Calculated properties

Q: What does r2SCAN+rVV10 give for Mg substituting for Cd in CdP2 [Pna21] (1 in 8)?
A: The ΔE_sub is -0.86 eV.

Q: What does HSE give for Zn substituting for Hg (site 1 of 2) in BeHg6Te7 [R3] (1 in 12) (remark: doubtful: it includes the strain energy of another functional's geometry)?
A: The ΔE_sub is -0.63 eV.

Q: What does GGA-PBEsol give for a N-for-O substitution (NO) (site 1 of 2) in strontium zinc oxide (SrZnO2) [Pna21, no. 33] (1 out of 16) (remark: doubtful: it relaxed to a cell whose proportions differ from the given one's by over 8%)?
A: The ΔE_sub is 4.97 eV.

Task: estimate the PET-OMat-S (machine-learned potential) result for a Si-for-Ga substitution (SiGa) (next to 11 Co and 1 Ga) in Ga3Co13 [Amm2, no. 38] (1 out of 6).
Answer: ΔE_sub -0.74 eV

Q: What does MACE-MPA-0 (machine-learned potential) give for a Pb-for-In substitution (PbIn) in Sn2InNi3 [P6/mmm, no. 191] (1 out of 6)?
A: The ΔE_sub is 0.60 eV.

Q: What does BEEF-vdW give for a Cu-for-Ni substitution (CuNi) in Ni2TiMgSb2 [I-42d, no. 122] (1 out of 8) (remark: doubtful: it includes the strain energy of another functional's geometry)?
A: The ΔE_sub is 1.32 eV.

Q: What does GGA-PBEsol give for a Pb-for-Mg substitution (PbMg) in Ti3MgC [Pm-3m, no. 221] (1 out of 7)?
A: The ΔE_sub is -1.25 eV.

Q: What does r²SCAN give for Sb substituting for Sn in PbSnO3 [R-3] (1 in 8) (remark: doubtful)?
A: The ΔE_sub is 2.28 eV.